First-principles data

* 4H-silicon carbide (P6$_{3}$mc, hexagonal), chromium atom occupying a silicon lattice site (CrSi), at the k site of Si, total magnetic moment 2 μ_B for q = 0 and 3 μ_B for q = -1: r²SCAN (remark: such barriers missed their lab check, and real ones can be far lower) ΔE$_{b}$ for e⁻ capture (Marcus), initial charge state 0 0.00 eV
* gas-phase dissociative ionization e⁻ + SiCpCl2 → SiCpCl + Cl⁺ + 2 e⁻: ωB97M-V//ωB97X-D3(BJ) (remark: not checked against measurements) reaction threshold energy from thermochemistry at 0 K 15.40 eV
* wurtzite gallium nitride (P6$_{3}$mc, hexagonal), phosphorus-fluorine pair (P$_{\mathrm{N}}$–F$_{\mathrm{i}}$), charge +3, atom: Ga with 2 N at 1.83 to 1.85 Å and 1 P at 2.15 Å, 2.2 Å from the defect: PBEsol ΔSCF on r2SCAN geometries (remark: such values missed their lab check, which had only other elements) binding-energy shift of the Ga 2p photoemission peak from its position in the defect-free material 1.62 eV
* interstitial H in non-crystalline Ga-Zn oxide of metal ratio Ga:Zn = 5:1, charge +1, H bonded to an O whose Ga neighbours lie at 1.89 and 1.94 Å, next O at 2.68 Å from the H: r²SCAN (remark: a learned potential made the glass; this method's wavenumbers just missed their lab check) O-H stretching mode frequency (harmonic) 3726 cm-1, O–H distance 0.968 Å, Bader net charge on hydrogen 0.63 e
* HO$_{2}$⁻-mediated Ge–H bond oxidation of the SiGe model cluster Ge(SiH$_{3}$)F$_{2}$–H in aqueous solution, stepwise oxidative pathway, 1 M etchant, 3 added explicit waters: ωB97M-V/C-PCM//B3LYP-D4 (remark: this method missed its lab check; probably too high, as this functional overestimates saddles with a long O-O bond; ωB97M-V's barriers for Ge and SiGe are far above those from measured etch rates) Gibbs free energy barrier at 25 °C (largest rise from the reactants or any preceding minimum, including off-path minima) 127.1 kJ/mol, log10 of the per-bond transition state theory rate in s⁻¹ at 25 °C in 1 M etchant -9.5
* InGaZnO$_{4}$ in a low-density amorphous state at 5.24 g/cm³, O atom (bonded to 3 In and 1 Zn; 3.41 Å from the defect) at an O vacancy (charge 0; the missing O was bonded to 1 In, 1 Ga and 1 Zn; nearest metals Ga at 1.4 Å, Zn at 1.8 Å, In at 2.2 Å, Zn at 3.0 Å and In at 3.5 Å): r²SCAN (remark: not checked against measurements; a learned potential made the glass; with the core hole its sign may differ) initial-state contribution to the O 1s binding energy shift from the average over O atoms in the defect-free film 0.05 eV, initial-state oxygen 1s core-electron binding energy minus that of the same atom without the defect 0.06 eV
* gas-phase reaction GaCl3(NH3) → GaCl3 + NH3: ωB97M(2)//PBE0-D3(BJ) (remark: this method missed its lab check) enthalpy of bond dissociation at 298 K 128.2 kJ/mol
* single gas-phase pair of neutral F and Y atoms, lowest electronic state found, relative to the separated-atom limit: scalar-relativistic ωB97M-V (remark: not checked against measurements) E$_{int}$ at R = 1 Å 47.70 eV, E$_{int}$ at R = 1.1 Å 27.53 eV, E$_{int}$ at R = 1.2 Å 14.82 eV, E$_{int}$ at R = 1.3 Å 6.482 eV, E$_{int}$ at R = 1.4 Å 0.969 eV, E$_{int}$ at R = 1.5 Å -2.603 eV